First-principles data

At the DFT-r2SCAN level, TiNi (Pnma) shows an optical absorption per unit volume of a small spherical particle in water between 400 and 700 nm of 11 μm²/μm³ and an optical absorption per unit volume of a small spherical particle in water between 700 and 1350 nm of 4.3 μm²/μm³. According to DFT-r2SCAN, orthorhombic hafnium molybdenum boride Hf2MoB2 (No. 71) has an optical absorption per unit volume of a small spherical particle in water between 400 and 700 nm of 14 μm²/μm³ and an optical absorption per unit volume of a small spherical particle in water between 700 and 1350 nm of 5.2 μm²/μm³. At the DFT-r2SCAN level, orthorhombic HfPd2 intermetallic (No. 63) shows an optical absorption per unit volume of a small spherical particle in water between 400 and 700 nm of 12 μm²/μm³ and an optical absorption per unit volume of a small spherical particle in water between 700 and 1350 nm of 6.4 μm²/μm³. According to DFT-r2SCAN, tetragonal WPd2Cu intermetallic (No. 123) has an optical absorption per unit volume of a small spherical particle in water between 400 and 700 nm of 11 μm²/μm³ and an optical absorption per unit volume of a small spherical particle in water between 700 and 1350 nm of 4.3 μm²/μm³. At the DFT-r2SCAN level, orthorhombic BaRhGa2 intermetallic (No. 63) shows an optical absorption per unit volume of a small spherical particle in water between 400 and 700 nm of 27 μm²/μm³ and an optical absorption per unit volume of a small spherical particle in water between 700 and 1350 nm of 5.9 μm²/μm³. At the DFT-r2SCAN level, orthorhombic lanthanum zinc germanide La3Zn3Ge2 (No. 63) shows an optical absorption per unit volume of a small spherical particle in water between 400 and 700 nm of 16 μm²/μm³ and an optical absorption per unit volume of a small spherical particle in water between 700 and 1350 nm of 5.7 μm²/μm³. According to DFT-r2SCAN, orthorhombic MnCu5 intermetallic (No. 65) has an optical absorption per unit volume of a small spherical particle in water between 400 and 700 nm of 19 μm²/μm³ and an optical absorption per unit volume of a small spherical particle in water between 700 and 1350 nm of 4.5 μm²/μm³. At the DFT-r2SCAN level, orthorhombic scandium cobalt silicide Sc2Co2Si (No. 71) shows an optical absorption per unit volume of a small spherical particle in water between 400 and 700 nm of 15 μm²/μm³ and an optical absorption per unit volume of a small spherical particle in water between 700 and 1350 nm of 5.1 μm²/μm³. According to DFT-r2SCAN, tetragonal yttrium indium oxide Y3InO (No. 139) has an optical absorption per unit volume of a small spherical particle in water between 400 and 700 nm of 23 μm²/μm³ and an optical absorption per unit volume of a small spherical particle in water between 700 and 1350 nm of 5.7 μm²/μm³. According to DFT-r2SCAN, monoclinic YAg3Zn intermetallic (No. 11) has an optical absorption per unit volume of a small spherical particle in water between 400 and 700 nm of 22 μm²/μm³ and an optical absorption per unit volume of a small spherical particle in water between 700 and 1350 nm of 3.0 μm²/μm³. At the DFT-r2SCAN level, Ca2Au7Ge2 (C2/m) shows an optical absorption per unit volume of a small spherical particle in water between 400 and 700 nm of 22 μm²/μm³ and an optical absorption per unit volume of a small spherical particle in water between 700 and 1350 nm of 4.0 μm²/μm³. At the DFT-r2SCAN level, tetragonal strontium platinum aluminum silicide Sr2Pt4Al3Si (No. 115) shows an optical absorption per unit volume of a small spherical particle in water between 400 and 700 nm of 27 μm²/μm³ and an optical absorption per unit volume of a small spherical particle in water between 700 and 1350 nm of 5.1 μm²/μm³.